transition-state theory on rev-vdW-DF2//r²SCAN+rVV10 predicts that the reaction EtSH → SH* + C2H5* (EtSH = ethanethiol) on clean Cu(111) surface (lateral cell area 0.88 nm², under 10 Pa of gas) (remark: this method missed its lab check on sticking probabilities; with estimated vibrations) has a log10 of the rate constant of the reaction from the adsorbed state in s⁻¹ (250 °C) of 2.9.
transition-state theory on ωB97M-V//r²SCAN+rVV10 predicts that the reaction O-H* + HfI4 → O-HfI3* + HI at a full inhibitor layer of aniline (bound by aniline + OH* → C6H6N* + H2O; 4.2 per nm²), less one molecule per cell, on amorphous HfO2 with 6.7 OH per nm² (1.19 nm² cell, gas at 10 Pa) (remark: not checked against measurements; one patch of a glass that a learned potential made; with estimated vibrations) has a log10 of the rate constant of the reaction from the adsorbed state in s⁻¹ (250 °C) of 6.7.